First-principles data

[r²SCAN ΔSCF] InGaZnO4 (amorphous), O atom (neighbours Zn at 2.00 Å (which has 4 O), In at 2.15 Å (6 O), In at 2.16 Å (6 O), In at 2.20 Å (6 O)), defect-free, melt-quenched sample 2 (remark: not checked against measurements; a learned potential made the glass): O 1s BE shift vs. mean O BE of the defect-free film = -0.28 eV